Calculated properties

formula  space group  case  theory  remark  result
orthorhombic CsCoS2  Immm  -  TM  -  N(E) within ~0.2 eV of EF 0.742 states/eV per atom; electron spin polarization in an energy window around EF 18.87 %; largest local spin magnetic moment μ_spin 2.232 μB
orthorhombic ZrV3C4  Pmm2  -  vdW-DF-C09  -  N(E) within ~0.2 eV of EF 0.546 states/eV per atom
NbSb4  C2/c  -  DFT (PBEsol)  -  N(E) within ~0.2 eV of EF 0.497 states/eV per atom
rhombohedral Hg3Sn2Se4Te  R3m  -  DFT-LDA  doubtful  N(E) within ~0.2 eV of EF 0.372 states/eV per atom
cubic HfAuCuZn  F-43m  -  WC  -  N(E) within ~0.2 eV of EF 0.358 states/eV per atom; mean magnitude of the group velocity on the Fermi surface 5.959 10⁵ m/s
trigonal Li2Zn3  P-3m1  -  r2SCAN meta-GGA  -  N(E) within ~0.2 eV of EF 0.365 states/eV per atom
hexagonal Ti2Al  P63/mmc  on the lattice of Ti2Sn  HSE06 hybrid DFT  -  N(E) within ~0.2 eV of EF 0.679 states/eV per atom
tetragonal BeAg2GeTe4  I-42m  -  v2-sregTM  -  N(E) within ~0.2 eV of EF 0.179 states/eV per atom